DFT results

HSE06 predicts that a Cd_Ag center (site 1 of 2) in Rb2Ag2GeS4 [C2/c] (1 in 8) (remark: doubtful: it includes the strain energy of another functional's geometry) has a ΔE_sub of 1.11 eV.
r2SCAN predicts that Ga substituting for Hg (site 2 of 2) in Cd4Hg2Se5Te [P3m1] (1 in 6) has a ΔE_sub of -0.40 eV.
SCAN+rVV10 gives a Te_W center in WO3 [Pbcn] (1 in 8) (remark: doubtful: it includes the strain energy of another functional's geometry) a ΔE_sub of 5.24 eV.
r2SCAN predicts that a Ta_Fe center in CsCl-type FeSi (1 in 16) has a ΔE_sub of 3.06 eV.
rev-vdW-DF2 predicts that a N_S center (site 2 of 3) in TaSnS3Se [P3m1] (1 in 12) (remark: doubtful: it includes the strain energy of another functional's geometry) has a ΔE_sub of 2.26 eV.
PBEsol gives Sb substituting for P (site 2 of 3) in In6P5As [P-4m2] (1 in 10) a ΔE_sub of 0.55 eV.
LAK predicts that P substituting for Si (site 4 of 9) in Sn2GeSi9 [Pmm2] (1 in 36) (remark: doubtful: it includes the strain energy of another functional's geometry) has a ΔE_sub of 0.47 eV.
r2SCAN gives Pb substituting for In (10-fold site) in BaLa3In2 [Pmc21] (1 in 8) a ΔE_sub of -0.40 eV.
OFR2 predicts that an As_Sn center (site 3 of 4) in MgLa2Sn9 [P4/mmm] (1 in 18) (remark: doubtful: it includes the strain energy of another functional's geometry) has a ΔE_sub of -0.05 eV.
PET-OMAD-S+D3(BJ) (machine-learned potential) predicts that As substituting for Cu in chalcopyrite CuInS2 [I-42d] (1 in 8) has a ΔE_sub of 2.32 eV.
TPSS gives As substituting for S (site 2 of 2) in Mo4S2SeTe5 [P3m1] (1 in 6) (remark: doubtful: it includes the strain energy of another functional's geometry) a ΔE_sub of 1.15 eV.
PBEsol gives O substituting for N in Hf4ZnN2S [P-6m2] (1 in 8) a ΔE_sub of -0.53 eV.
r2SCAN+SOC gives a Hf_Y center in MgYSc4 [P4/mmm] (1 in 4) a ΔE_sub of 0.28 eV.
r2SCAN predicts that a Ni_Ge center in chalcopyrite CdGeP2 (1 in 8) has a ΔE_sub of 1.28 eV.
PBEsol gives a Ga_Ge center in GeBiTe3 [P-1] (1 in 6) a ΔE_sub of -0.37 eV.
SevenNet-l3i5 (machine-learned potential) gives a Ru_Hf center in HfWSi [Pnma] (1 in 8) a ΔE_sub of 1.48 eV.
TM predicts that a Sb_Te center (4-fold site) in Cr4VTe8 [P-3m1] (1 in 16) (remark: doubtful: it includes the strain energy of another functional's geometry) has a ΔE_sub of 0.74 eV.
r2SCAN predicts that a Ge_As center in BaTaRuAs2 [I-4m2] (1 in 10) has a ΔE_sub of 0.79 eV.
PET-OMAD-S (machine-learned potential) gives a Ga_In center in InSeS [P2_1/c] (1 in 8) a ΔE_sub of -0.06 eV.
HSE06 predicts that an Ag_Ir center (site 2 of 3) in La2Ir4NiGe3 [P-4m2] (1 in 12) has a ΔE_sub of 1.88 eV.
PBEsol predicts that a Sn_As center (site 6 of 6) in GaAl3B2As6 [P3m1] (1 in 18) has a ΔE_sub of 1.76 eV.
BEEF-vdW gives a S_P center in BaSrPd2P2 [P-3m1] (1 in 8) (remark: doubtful: it includes the strain energy of another functional's geometry) a ΔE_sub of -1.05 eV.
PET-OMat-S (machine-learned potential) gives a W_Mo center in Mo2RhCo [P4/mmm] (1 in 16) a ΔE_sub of 0.04 eV.
HSE06 gives a Sb_Ge center in Mg2AgGeTe4 [I-42m] (1 in 5) a ΔE_sub of 0.12 eV.